Computed values

CaHfNi2 (P4/mmm) was studied in r2SCAN meta-GGA, where its unit-cell edge length a equals 3.230 angstrom, its lattice parameter c equals 6.845 angstrom, its theoretical density equals 7.812 g/cm³, its mean nearest-neighbor separation equals 2.755 angstrom and its min. internuclear distance equals 2.638 angstrom.

The (110) surface of FeCoGaSi (F-43m) (5.9 Å film) was studied in PET-OMat-S (machine-learned potential), where its specific surface energy equals 1.34 J/m².

Zn_Pt in MnPtNi2 (I-4m2) (1 in 8) was studied in DFT (PBEsol), where its unit-cell edge length a equals 3.614 angstrom, its lattice parameter c equals 7.306 angstrom, its average distance from the impurity site to the 12 nearest atoms equals 2.542 angstrom and its volumetric strain based on volume per atom equals -0.548 %.

Neutral Cu_i in Pb6STe5 (P-1) (24-atom cell) was studied in r2SCAN meta-GGA, where its displacement d_max of the most displaced host atom equals 0.244 angstrom.